Calculated properties

1. amorphous InGaZnO4 of low density (4.75 g/cm³), Ga atom (bonded to 4 O; 3.20 Å from the defect) at an O vacancy holding two H (charge 0; as two H on metals; the missing O was bonded to 2 In, 1 Ga and 1 Zn; nearest metals Zn at 2.0 Å, Ga at 2.4 Å, In at 2.5 Å, In at 2.5 Å and Ga at 3.3 Å): r2SCAN (remark: not checked against measurements; a learned potential made the glass; with the core hole its sign may differ) initial-state ΔBE(Ga 1s) vs. the Ga mean in the defect-free film -0.22 eV, Ga 1s binding energy shift in the initial-state approximation, relative to the same atom without the defect 0.02 eV